Simulation summary

* TaNi2In (Fm-3m): PET-OMat-S (machine-learned potential) polycrystalline longitudinal sound velocity 4.640 km/s, polycrystalline transverse sound velocity 2.152 km/s, Debye temperature (elastic) 294.6 K
* Na2LiAg2AuC6 (C2): HISS polycrystalline longitudinal sound velocity 3.889 km/s, polycrystalline transverse sound velocity 2.070 km/s, Debye temperature (elastic) 253.1 K
* TaSi (P2_13): PET-OMAD-S (machine-learned potential) polycrystalline longitudinal sound velocity 5.245 km/s, polycrystalline transverse sound velocity 2.831 km/s, Debye temperature (elastic) 376.7 K
* Si3CN4 (Pm): DFT (PBEsol) polycrystalline longitudinal sound velocity 9.652 km/s, polycrystalline transverse sound velocity 5.765 km/s, Debye temperature (elastic) 864.2 K
* In8SnPb (C2/m): DFT (PBEsol) polycrystalline longitudinal sound velocity 2.644 km/s, polycrystalline transverse sound velocity 0.970 km/s, Debye temperature (elastic) 110.4 K
* Sr3CdS4 (Pm-3m): rev-vdW-DF2 polycrystalline longitudinal sound velocity 4.929 km/s, polycrystalline transverse sound velocity 2.857 km/s, Debye temperature (elastic) 318.2 K
* ordered Ca2SiSe3.5S0.5 (Pm): DFT (PBEsol) polycrystalline longitudinal sound velocity 4.068 km/s, polycrystalline transverse sound velocity 2.235 km/s, Debye temperature (elastic) 255.0 K
* K4H2SeSI2 (Pm): DFT (PBEsol) polycrystalline longitudinal sound velocity 2.706 km/s, polycrystalline transverse sound velocity 1.421 km/s, Debye temperature (elastic) 150.3 K
* ordered AlAs0.5Sb0.5 (Pmn2_1): DFT (PBEsol) polycrystalline longitudinal sound velocity 5.088 km/s, polycrystalline transverse sound velocity 2.821 km/s, Debye temperature (elastic) 316.1 K
* BaSr3Mg2Sb3As (Cm): HSE06 hybrid DFT polycrystalline longitudinal sound velocity 3.822 km/s, polycrystalline transverse sound velocity 2.203 km/s, Debye temperature (elastic) 224.6 K
* AlIn3Ga2As2P4 (C2): PET-OMAD-S (machine-learned potential) polycrystalline longitudinal sound velocity 4.901 km/s, polycrystalline transverse sound velocity 2.656 km/s, Debye temperature (elastic) 307.9 K
* YTl2BiSe2S2 (P2/m): DFT (PBEsol) polycrystalline longitudinal sound velocity 3.346 km/s, polycrystalline transverse sound velocity 1.869 km/s, Debye temperature (elastic) 206.2 K
* Ba2AlNbO6 (Fm-3m): MACE-MPA-0 (machine-learned potential) polycrystalline longitudinal sound velocity 6.735 km/s, polycrystalline transverse sound velocity 3.867 km/s, Debye temperature (elastic) 543.1 K
* Sc6AsP2Se3 (C2/m): DFT (PBEsol) polycrystalline longitudinal sound velocity 6.213 km/s, polycrystalline transverse sound velocity 3.643 km/s, Debye temperature (elastic) 450.1 K
* Fe5Ga (C2/m): DFT (PBEsol) polycrystalline longitudinal sound velocity 6.041 km/s, polycrystalline transverse sound velocity 3.205 km/s, Debye temperature (elastic) 474.6 K
* TaFe4Pd (F-43m): MACE-MPA-0 (machine-learned potential) polycrystalline longitudinal sound velocity 5.601 km/s, polycrystalline transverse sound velocity 3.018 km/s, Debye temperature (elastic) 425.3 K